Simulation summary

crystal  space group  functional  volume [Å³ per atom]
monoclinic Ga2AlP3  Cc, No. 9  SevenNet-0 (machine-learned potential)  20.9